Simulation summary

Crystal, Space group, System, Theory, Result
iron thallium selenide Fe₂TlSe₂, "I4/mmm, #139", "cobalt-for-iron substitution, 1 out of 10", r²SCAN, net magnetic moment of the simulation cell (spin only) 33.99 Bohr magnetons; max. atomic spin moment ms 3.289 Bohr magnetons
calcium zinc aluminum germanide Ca₂Zn₄AlGe₃, "P-4m2, #115", "neutral germanium-on-aluminum antisite, 40-atom supercell, elemental reference states", PET-MAD-S 1.6 (machine-learned potential), ΔEf 0.15 eV
intermetallic Sc₂HfCu, "P4/mmm, #123", -, GGA-PBEsol, enthalpy of formation -0.10 eV atom⁻¹
intermetallic HfPdAgAl, "F-43m, #216", "germanium-for-aluminum substitution, 1 out of 8", r²SCAN, "a 6.468 angstrom; ⟨dNN⟩ (dopant site, 8-fold coordination) 2.877 angstrom; change in average atomic volume 0.102 %"